DFT results

compound & symmetry & case & method & remark & net magnetic moment [μB per atom] \\
\hline
hexagonal NiPt & P6̄m2 & (112̄0) slab, 9.4-Å-thick slab & PBEsol & - & 0.5 \\
rhombohedral AuCrS₂ & R3̄m & - & PBE & - & 0.8 \\
hexagonal RhCo & P6̄m2 & (112̄0) slab, 5.2-Å-thick slab & PBEsol & - & 1.4 \\
tetragonal PtCoAl & I4mm & - & PBEsol & - & 0.3 \\
CoNiF4 & Cmmm & (010) surface, 13.3 Å film & PBE & - & 0.8 \\
NiWO4 & P2/c & (001) surface, 9.8 Å film & HSE06 & - & 0.3 \\
fcc Ni & - & (001) slab, 10.6-Å-thick slab & WC & doubtful & 0.7 \\
Cr₂I₂ClBr₃ & - & isolated sheet & MS2 & - & 0.8 \\
orthorhombic Pd₄Co₂Si₃ & Amm2 & - & PBEsol & - & 0.1 \\
NiSi2 & - & (111) film, about 12 Å thick, with Ti for the outermost Si & WC & - & 0.0 \\
orthorhombic TaTiO₄ & Cmmm & - & PBE & - & 0.1 \\
L10 NiFe & P4/mmm & (110) surface, 7.0 Å film & LDA & - & 1.6 \\
B31 MnP & - & (001) slab, 8.8-Å-thick slab & r2SCAN & - & 1.2 \\
tetragonal V₂CO₂ & I4̄m2 & isolated sheet, thickness 1 layer & LDA & - & 0.1 \\
Heusler TiCo2Mn & Fm-3m & (110) surface, 8.3 Å film & PBE & doubtful & 1.1 \\
FeNiB2 & Amm2 & - & PBEsol & - & 0.2 \\
full-Heusler MnNi₂Sb & - & (110) slab, 6.3-Å-thick slab & WC & - & 1.1 \\
ScCrFeCoO6 & R3 & - & PBEsol & - & 0.8 \\
cubic CdCuAl₄O₈ & F4̄3m & - & PBE+U & - & 0.1 \\
Mn3Si & Fm-3m & (110) surface, 6.0 Å film & r2SCAN & - & 1.9 \\
rhombohedral NaFeO₂ & R3̄m & (112̄0) slab, 7.1-Å-thick slab & LDA & doubtful & 0.5 \\
FeCo₂ & - & (0001) surface slab, t_film ≈ 12 Å, surface ∥ parent {111}_cubic, outermost Co → Pd & PBE & doubtful & 1.6 \\
FePt & - & (110) surface slab, t ≈ 8 Å, outermost Fe atoms replaced with Mn & PBEsol & - & 1.9 \\
VPtSi & F-43m & (110) surface, 8.2 Å film & PBEsol & - & 0.3 \\